Calculated properties

r2SCAN-D4//ωB97X-D3(BJ) gives the gas-phase protolysis SiH2(N(CH3)2)(OH) + H2O → SiH(N(CH3)2)(OH)2 + H2 (remark: the same calculation in ωB97M-V missed its lab check on activation energies) a ΔH‡ (298 K, singlet path, vs. separated reactants) of 99.5 kJ mol⁻¹.

r2SCAN-D4//ωB97X-D3(BJ) predicts that the gas-phase formation of Al(C2H5)2(CH3S) and C2H6 from Al(C2H5)3 and CH3SH by protonolysis (remark: the same calculation in ωB97M-V missed its lab check on activation energies) has a ΔH‡ (298 K, singlet path, vs. separated reactants) of -18.7 kJ mol⁻¹.

PW6B95-D3(BJ)//ωB97X-D3(BJ) predicts that the gas-phase abstraction Ni(Me-amd)2 + CH3 → Ni(CH3NC(CH2)NCH3)(Me-amd) + CH4 (Me-amd: N,N'-dimethylacetamidinate) (remark: the same calculation in ωB97M-V missed its lab check on activation energies) has an enthalpy barrier at 298 K with respect to the free reactants on the doublet potential energy surface of 30.8 kJ mol⁻¹.

CCSD(T)//ωB97X-D3(BJ) predicts that the gas-phase protolysis SiH3N(CH3)2 + CH3CH(CH3)OH → SiH3OCH(CH3)2 + HN(CH3)2 (remark: the same calculation in ωB97M-V missed its lab check on activation energies) has a ΔH‡ (298 K, singlet path, vs. separated reactants) of 53.2 kJ mol⁻¹.

r2SCAN-D4//ωB97X-D3(BJ) gives the gas-phase formation of BI3 and CH4 from BI2CH3 and HI by protonolysis (remark: the same calculation in ωB97M-V missed its lab check on activation energies) a ΔH‡ (298 K, singlet path, vs. separated reactants) of 100.3 kJ mol⁻¹.

CCSD(T)//ωB97X-D3(BJ) predicts that the gas-phase ligand-exchange reaction RuHCl(CO)3 + SiH4 → RuH2(CO)3 + SiH3Cl (remark: not checked against measurements; the saddle lies below the separated products; its basis overbinds saddles with such heavy atoms, so the barrier is probably too low) has a ΔH‡ (298 K, singlet path, vs. separated reactants) of 5.8 kJ mol⁻¹.

r2SCAN-D4//ωB97X-D3(BJ) gives the gas-phase ligand exchange IrCl3 + SiH2I2 → IrCl2I + SiH2ClI (remark: not checked against measurements; strong spin-orbit coupling is left out) an enthalpy barrier at 298 K with respect to the free reactants on the triplet potential energy surface of -49.7 kJ mol⁻¹.

PBE0-D3(BJ)//ωB97X-D3(BJ) gives the gas-phase ligand-exchange reaction SiF4 + TiCl4 → SiClF3 + TiCl3F (remark: not checked against measurements) a ΔH‡ (298 K, singlet path, vs. separated reactants) of 89.9 kJ mol⁻¹.

r2SCAN-D4//ωB97X-D3(BJ) gives the gas-phase abstraction by NH2 from Rh(N,N'-dimethylacetamidinate)(CO)2, giving Rh(CH3NC(CH3)NCH2)(CO)2 + NH3 (Me-amd: N,N'-dimethylacetamidinate) (remark: the same calculation in ωB97M-V missed its lab check on activation energies) an enthalpy barrier at 298 K with respect to the free reactants on the doublet potential energy surface of -40.0 kJ mol⁻¹.

PBE0-D3(BJ)//ωB97X-D3(BJ) gives the gas-phase oxidative addition Rh(hfac)(CO) + N2H4 → Rh(hfac)(NH2)2(CO) (hfac: hexafluoroacetylacetonate) (remark: the same calculation in ωB97M-V missed its lab check on activation energies; spin-contaminated) a ΔH‡ (298 K, singlet path, vs. separated reactants) of 19.8 kJ mol⁻¹.

PBE0-D3(BJ)//ωB97X-D3(BJ) gives the gas-phase formation of Sn(CH3)2(NH2)2 and CH4 from Sn(CH3)3(NH2) and NH3 by protonolysis (remark: the same calculation in ωB97M-V missed its lab check on activation energies) a ΔH‡ (298 K, singlet path, vs. separated reactants) of 149.5 kJ mol⁻¹.

PW6B95-D3(BJ)//ωB97X-D3(BJ) gives gas-phase abstraction from Ta(CH3)3Cl2 by atomic bromine to form Ta(CH2)(CH3)2Cl2 and HBr (remark: the same calculation in ωB97M-V missed its lab check on activation energies; the saddle lies below the separated products) an enthalpy barrier at 298 K with respect to the free reactants on the doublet potential energy surface of 31.0 kJ mol⁻¹.

PBE0-D3(BJ)//ωB97X-D3(BJ) predicts that the gas-phase formation of Co(HCOO)Cl and HCl from CoCl2 and HCOOH by protonolysis (remark: the same calculation in ωB97M-V missed its lab check on activation energies; the saddle lies below the separated products) has a H(TS) − H(separated reactants) at 298 K on the quartet path of -26.0 kJ mol⁻¹.

PBE0-D3(BJ)//ωB97X-D3(BJ) predicts that the gas-phase protolysis NiCp2 + HBr → NiCpBr + CpH (remark: the same calculation in ωB97M-V missed its lab check on activation energies; part of the path wasn't followed, so the barrier may be higher) has an enthalpy barrier at 298 K with respect to the free reactants on the triplet potential energy surface of 45.8 kJ mol⁻¹.

PW6B95-D3(BJ)//ωB97X-D3(BJ) predicts that the reaction VOCl3(g) + SiH2Cl2(g) → VO(SiHCl2)Cl2(g) + HCl(g) (remark: not checked against measurements) has a ΔH‡ (298 K, singlet path, vs. separated reactants) of 150.8 kJ mol⁻¹.

PW6B95-D3(BJ)//ωB97X-D3(BJ) predicts that the gas-phase ligand-exchange reaction Ta(CH3)3Cl2 + SiCl(CH3)3 → Ta(CH3)2Cl3 + Si(CH3)4 (remark: not checked against measurements) has a ΔH‡ (298 K, singlet path, vs. separated reactants) of 151.1 kJ mol⁻¹.